With r2SCAN+U, we obtain for Ag3NiCoMnO6 (#5) a G of 48 GPa and an E of 131 GPa.
Calculations on ZrNb2C3 (#12) with DFT (r2SCAN) yield a G of 204 GPa and an E of 494 GPa.
With r2SCAN+D4, we obtain for ScSb3Te6 (#166) a G of 18 GPa and an E of 44 GPa.
With r2SCAN+rVV10, we obtain for AgCuHgSnTe4 (#82) a G of 16 GPa and an E of 44 GPa.
With r2SCAN+rVV10, we obtain for irarsite (IrAsS) (#198) a G of 125 GPa and an E of 307 GPa.
Calculations on V2O3F (#51) with r2SCAN+U yield a G of 90 GPa and an E of 230 GPa.
With r2SCAN+U, we obtain for Tl2CoMnO6 (#146) a G of 63 GPa and an E of 166 GPa.
Calculations on CsSmW2O8 (#15) with r2SCAN+rVV10 yield a G of 52 GPa and an E of 133 GPa.
With DFT (r2SCAN), we obtain for ScW2C3 (#12) a G of 216 GPa and an E of 527 GPa.
Calculations on palladium dioxide (#62) with r2SCAN+rVV10 yield a G of 67 GPa and an E of 174 GPa.
With DFT (r2SCAN), we obtain for Li2Ba3Fe4As6 (#71) a G of 31 GPa and an E of 79 GPa.
With r2SCAN+U, we obtain for CaCeCu2O4 (C2/m) a G of 30 GPa and an E of 81 GPa.
Calculations on platinum monoboride (#194) with DFT (r2SCAN) yield a G of 50 GPa and an E of 140 GPa.
With DFT (r2SCAN), we obtain for KSr3Ti2Ta2O12 (#115) a G of 115 GPa and an E of 287 GPa.
With r2SCAN+rVV10, we obtain for Zr2Te3 (#148) a G of 38 GPa and an E of 93 GPa.
Calculations on Ta2PdSe6 (#12) with r2SCAN+rVV10 yield a G of 21 GPa and an E of 55 GPa.
Calculations on AgAuGa2Te4 (I-4) with r2SCAN+rVV10 yield a G of 19 GPa and an E of 51 GPa.
With DFT (r2SCAN), we obtain for η-carbide-type Ti4Cu2O a G of 88 GPa and an E of 224 GPa.
With r2SCAN+U, we obtain for Sr3Cu26O16 (#155) a G of 8 GPa and an E of 22 GPa.
With DFT (r2SCAN), we obtain for CuZnS2 (#160) a G of 29 GPa and an E of 77 GPa.
Calculations on ThB2N (R-3m) with DFT-PBEsol yield a G of 131 GPa and an E of 323 GPa.
With DFT (r2SCAN), we obtain for Co3Ni2 (#166) a G of 105 GPa and an E of 271 GPa.
With DFT (r2SCAN), we obtain for MgAlRhO4 (Imma) a G of 96 GPa and an E of 249 GPa.
With r2SCAN+rVV10, we obtain for SrAgP (#194) a G of 42 GPa and an E of 103 GPa.